Calculated properties

MoAu3Te4 (space group P-43m) (same cell size and shape as MoCu3Te4) was studied in HSE06, where its density of states within about 0.2 eV of the Fermi energy equals 0.165 states/eV per atom, its spin polarisation near the Fermi level equals 80.72 % and its largest atomic spin magnetic moment equals 1.395 μB.
Within BEEF-vdW, LiSmPd2P2 (space group P-3m1) is found to have a density of states within about 0.2 eV of the Fermi energy of 1.453 states/eV per atom, a spin polarisation near the Fermi level of 66.37 % and a largest atomic spin magnetic moment of 5.367 μB.
Ru2RhAl4 (space group R-3m) was studied in N12 (remark: doubtful: the cell isn't fully relaxed), where its density of states within about 0.2 eV of the Fermi energy equals 0.406 states/eV per atom.
Within GGA-PBEsol, UCoGa5 (space group P4/mmm) (uniaxial [001] strain of +3%, laterally clamped) is found to have a density of states within about 0.2 eV of the Fermi energy of 0.755 states/eV per atom, a ΔE vs. the undeformed cell of 10.02 meV/atom and a uniaxial normal stress (compression negative) of 6.105 GPa.
dihafnium sulfide (space group P6_3/mmc) (+1.5% [0001]/[11-20] shear strain) was studied in r2SCAN+SOC, where its density of states within about 0.2 eV of the Fermi energy equals 0.445 states/eV per atom.
Y3PSb2 (space group P-3m1) ((0001) plane strained biaxially by +0.75%) was studied in MGGAC, where its density of states within about 0.2 eV of the Fermi energy equals 0.096 states/eV per atom.
TiNbPd4 (space group C2/m) (same cell size and shape as TiVPd4) was studied in LDA, where its density of states within about 0.2 eV of the Fermi energy equals 0.713 states/eV per atom.
Within r²SCAN, Ta8Mg (space group I4/mmm) is found to have a density of states within about 0.2 eV of the Fermi energy of 0.979 states/eV per atom.
Within WC, L12 titanium trialuminide (space group Pm-3m) (biaxially strained by +1.5% in the (001) plane, cell otherwise fixed) is found to have a density of states within about 0.2 eV of the Fermi energy of 0.607 states/eV per atom, an avg. Fermi velocity vF of 5.126 10⁵ m/s, a ΔE vs. the undeformed cell of 5.586 meV/atom and a mean in-plane normal stress in the tension-positive convention of 3.712 GPa.
Within HSEsol, Ti2MnPt2CuAl2 (space group P-4m2) is found to have a density of states within about 0.2 eV of the Fermi energy of 0.112 states/eV per atom.
Within SCAN+rVV10, SrAgGa3 (space group I4mm) is found to have a density of states within about 0.2 eV of the Fermi energy of 0.324 states/eV per atom.
Within LDA, HfPtIn (space group P-62m) is found to have a density of states within about 0.2 eV of the Fermi energy of 0.285 states/eV per atom.
La3RuGa2Zn3 (space group P-62m) was studied in GGA-PBEsol, where its density of states within about 0.2 eV of the Fermi energy equals 0.870 states/eV per atom, its Hill-averaged shear modulus GH equals 29.73 GPa, its VRH-averaged elastic modulus E equals 77.09 GPa, its C11 equals 81.80 GPa, its C12 equals 44.36 GPa and its C13 equals 51.98 GPa.
Within GGA-PBEsol, Pd2Si (space group P-62m) is found to have a density of states within about 0.2 eV of the Fermi energy of 0.205 states/eV per atom.
Within WC, Mn2CoInN (space group P4/mmm) (+2% biaxial strain in the (001) plane) is found to have a density of states within about 0.2 eV of the Fermi energy of 1.005 states/eV per atom, a spin polarisation near the Fermi level of -10.65 % and a largest atomic spin magnetic moment of 1.602 μB.
Within WC, MnPd5P (space group P4/mmm) is found to have a density of states within about 0.2 eV of the Fermi energy of 0.290 states/eV per atom, a spin polarisation near the Fermi level of 48.76 % and a largest atomic spin magnetic moment of 3.825 μB.
Within MVS, TaWSi3C5 (space group P3m1) is found to have a density of states within about 0.2 eV of the Fermi energy of 0.192 states/eV per atom.
Within OFR2, Ag3CuAl2 (space group Amm2) is found to have a density of states within about 0.2 eV of the Fermi energy of 0.258 states/eV per atom.
Within r2SCAN+rVV10+SOC, Cu2PbTe3 (space group Imm2) (at 2 GPa) is found to have a density of states within about 0.2 eV of the Fermi energy of 0.443 states/eV per atom.
Ta3W3Ti2 (space group Immm) (under 16 GPa) was studied in r²SCAN, where its density of states within about 0.2 eV of the Fermi energy equals 0.954 states/eV per atom.
In2AsP (space group P4/mmm) (+1.5% shear strain between [001] and [110]) was studied in PBEsol+SOC, where its density of states within about 0.2 eV of the Fermi energy equals 0.581 states/eV per atom.
Within AM05+SOC, Ti3Si (space group Fm-3m) is found to have a density of states within about 0.2 eV of the Fermi energy of 1.175 states/eV per atom, a largest atomic spin magnetic moment of 0.713 μB and a largest magnitude of the atomic orbital moment μL of 0.012 μB.
AgSc2CSn (space group P4/mmm) was studied in r²SCAN, where its density of states within about 0.2 eV of the Fermi energy equals 0.360 states/eV per atom, its Hill-averaged shear modulus GH equals 58.77 GPa, its VRH-averaged elastic modulus E equals 148.1 GPa, its C11 equals 210.0 GPa, its C12 equals 50.99 GPa and its C13 equals 56.97 GPa.
Mo3CAs (space group Cmcm) (biaxially strained by +1.5% in the (001) plane, cell otherwise fixed) was studied in MS1, where its density of states within about 0.2 eV of the Fermi energy equals 0.759 states/eV per atom.
Within r²SCAN, Au3BiSe4 (space group I-42m) is found to have a density of states within about 0.2 eV of the Fermi energy of 0.601 states/eV per atom.
Within MS1, Ni2CuSn (space group Pmmn) is found to have a density of states within about 0.2 eV of the Fermi energy of 0.461 states/eV per atom and an energy per atom referenced to the Fm-3m structure of -13.24 meV/atom.
Within HSE06, ZrMoSi (space group P-62m) is found to have a density of states within about 0.2 eV of the Fermi energy of 0.812 states/eV per atom.
NbNi4 (space group R-3m) was studied in PBEsol+SOC, where its density of states within about 0.2 eV of the Fermi energy equals 1.573 states/eV per atom, its largest atomic spin magnetic moment equals 0.585 μB and its largest magnitude of the atomic orbital moment μL equals 0.050 μB.
CrPtAl (space group P6_3/mmc) was studied in LAK (remark: not the ground state), where its density of states within about 0.2 eV of the Fermi energy equals 0.604 states/eV per atom, its spin polarisation near the Fermi level equals 31.85 % and its largest atomic spin magnetic moment equals 3.430 μB.
SnPtS3Te (space group P3m1) (-0.8% uniaxial strain along [11-20]) was studied in TPSS, where its density of states within about 0.2 eV of the Fermi energy equals 0.255 states/eV per atom.
Within HSE06, Fe6CSi2 (space group P-62m) (spin-restricted) is found to have a density of states within about 0.2 eV of the Fermi energy of 0.631 states/eV per atom and an E − EFM (reference started ferromagnetic) of 1302 meV per Fe atom.
Within GGA-PBEsol, MoZn5 (space group P-62m) is found to have a density of states within about 0.2 eV of the Fermi energy of 0.487 states/eV per atom, a Hill-averaged shear modulus GH of 47.36 GPa, a VRH-averaged elastic modulus E of 126.0 GPa, a C11 of 163.8 GPa, a C12 of 109.3 GPa and a C13 of 85.50 GPa.